Q: What does PBE0-D3(BJ)//ωB97X-D3(BJ) give for gaseous Rh(N(CH3)2)Cl2 (remark: a ground state's spin is unsure)?
A: The ΔE(triplet → singlet) is -1.5 kJ/mol.

Task: estimate the ωB97M-V//ωB97X-D3(BJ) result for gaseous Mo(CH2CHCHCH2)2.
Answer: ΔE(triplet → singlet) 16.9 kJ/mol

Task: estimate the PBE0-D3(BJ)//ωB97X-D3(BJ) result for gaseous RhClF2 (remark: the singlet is spin-contaminated, so the true gap may be twice this).
Answer: ΔE(triplet → singlet) 32.9 kJ/mol

Task: estimate the r2SCAN-D4//ωB97X-D3(BJ) result for gaseous Mo(OSi(NH2)3)(N(CH3)2)3.
Answer: ΔE(triplet → singlet) 19.6 kJ/mol

Q: What does PW6B95-D3(BJ)//ωB97X-D3(BJ) give for gaseous ReCl4I (remark: the singlet is spin-contaminated, so the true gap may be twice this; strong spin-orbit coupling is left out)?
A: The ΔE(triplet → singlet) is 27.6 kJ/mol.

Q: What does ωB97M-V//ωB97X-D3(BJ) give for gaseous Ni(acac)(CH3) (acac: acetylacetonate) (remark: the singlet is spin-contaminated, so the true gap may be twice this)?
A: The ΔE(triplet → singlet) is 30.2 kJ/mol.

Q: What does r2SCAN-D4//ωB97X-D3(BJ) give for gaseous MoH2(EtCp)(SiH3)?
A: The ΔE(triplet → singlet) is 18.2 kJ/mol.

Q: What does PW6B95-D3(BJ)//ωB97X-D3(BJ) give for gaseous Ni(SiH3)(dmap) (dmap: 1-dimethylamino-2-propoxide) (remark: the singlet is spin-contaminated, so the true gap may be twice this)?
A: The ΔE(triplet → singlet) is 30.0 kJ/mol.